Calculated properties

According to vdW-DF-cx, TaWS<sub>2</sub>Se<sub>2</sub> (P-6m2) (remark: doubtful) has a near-Fermi-level density of states (DOS, window half-width ≈ 0.4 eV) of 0.373 states/eV per atom.